DFT-PBEsol run on SrV₂O₆(010) slab (C2/m, monoclinic), 7.3 Å film finished: γ_surf = 0.52 J/m²
DFT-HSE06 run on Gd₂CoAl₄Ge₂(101) slab (I4/mmm, tetragonal), 8.0 Å film finished: calculated bandgap = 0.00 eV
mBEEF run on Pd₆Au₅In (Immm, orthorhombic) finished: calculated bandgap = 0.00 eV
DFT-HSE06 run on Ni₇As₂Te (I4/mmm, tetragonal) finished: density of states within about 0.4 eV of the Fermi energy = 0.437 states/eV per atom
PBEsol+D3(BJ) run on benitoite-type BaSi₄O₉ finished: calculated widest gap in the density of states around E_F = 4.376 eV, calculated ε(lowest unoccupied) − ε(highest occupied) = 4.376 eV
r²SCAN+rVV10 run on K2IrBr6 (C2/m) (remark: doubtful: it includes the strain energy of another functional's geometry) finished: heat of formation = -1.29 eV per atom
DFT-PBEsol run on HfTa5C6 (P-3m1), Sc substituting for Hf, 1 in 4 finished: density of states within about 0.4 eV of the Fermi energy = 0.296 states/eV per atom
DFT-HSE06 run on MnAu₂Ag₆(001) slab (C2/m, monoclinic), 12.1 Å film (remark: doubtful: it includes the strain energy of another functional's geometry) finished: γ_surf = 0.84 J/m²
r²SCAN+rVV10 run on MgScIrNi(110) slab (F4̄3m, cubic), 4.4 Å film finished: density of states within about 0.2 eV of the Fermi energy = 0.420 states/eV per atom
rVV10 run on CaS₂O₆ (R3, rhombohedral), sheet, 1 layer finished: calculated smallest valence-to-conduction band gap at the same k-point = 5.612 eV
MGGAC run on Hf3ZrC2N2 (C2/m), neutral Hf vacancy (next to 3 C and 3 N), 32-atom cell finished: density of states within about 0.4 eV of the Fermi energy = 0.166 states/eV per atom
rVV10 run on Ni₂PTe₂ (P6₃/mmc, hexagonal), sheet, 3 layers finished: cleavage energy = 0.50 J/m²